Compound  Symmetry  Case  Method  Remark  Result  expt.
Sn  Ia-3  -  DFT (LDA)  without LO-TO splitting  highest optical phonon frequency at Γ 177 cm-1  Sn (β-Sn, I41/amd): highest zone-centre phonon 126.6 cm⁻¹ (Γ5 mode, zero-pressure value of fit to pressure data, Raman spectroscopy)
PbCdTe2  P3m1  -  HSE06@PBE  -  calculated band gap 1.22 eV  -
cubic Ca3In  Fm-3m  +1.5% equibiaxial strain in (111)  DFT-PBEsol  -  minimum optical phonon frequency ω_min at the Γ point (imaginary modes negative) 76.11 cm-1  -
Ag6SiWO8  R3  -  PET-OMat-S (machine-learned potential)  -  minimum optical phonon frequency ω_min at the Γ point (imaginary modes negative) 40.73 cm-1  -
Ga2NCl  -  two-dimensional structure  GLLB-SC  -  CBM effective mass 0.30 m₀  -
trigonal VSiC2  P3m1  lattice fixed to that of TaSiC2  DFT-PBEsol  -  D(E) averaged from about 0.2 eV below to about 0.2 eV above EF 0.520 states/eV per atom  -
cubic ordered Al0.25Ga0.75P  P-43m  +2.4% biaxial strain parallel to (001), zero out-of-plane strain  DFT-PBE  -  direction-averaged hole mass mh (harmonic mean) 0.207 m₀; energy relative to the unstrained structure 13.08 meV/atom; average of the two in-plane principal stresses (tension taken as positive) 3.955 GPa  -
Ta2HfN3  P-6  -  MACE-MPA-0 (machine-learned potential)  -  elastic constant C44 98.09 GPa; polycrystalline Poisson's ratio ν (Hill average) 0.340; polycrystalline longitudinal elastic wave velocity vl 5.274 km s⁻¹; vt (polycrystal) 2.598 km s⁻¹; θD from elastic constants 382.8 K  -
GeTaVS6  -  two-dimensional structure, lattice fixed to that of SnTaVS6  WC  -  calculated minimum direct band gap 0.392 eV  -
Pt2Si3C3Sn2  P3m1  +2.4% biaxial strain in the (11-20) plane  optB88-vdW  -  D(E) averaged from about 0.2 eV below to about 0.2 eV above EF 0.305 states/eV per atom  -
rock-salt LaSe  -  -  PET-OMAD-S (machine-learned potential)  -  polycrystalline shear modulus in the Voigt-Reuss-Hill approximation 18.33 GPa; VRH-averaged elastic modulus E 51.32 GPa; elastic constant C11 181.1 GPa; elastic constant C12 37.79 GPa; elastic constant C44 3.62 GPa  -
HfTi3O8  Cmmm  +3% biaxial strain in the (010) plane  GFN1-xTB (tight binding)  -  volume per atom 10.2 Å^3/atom  -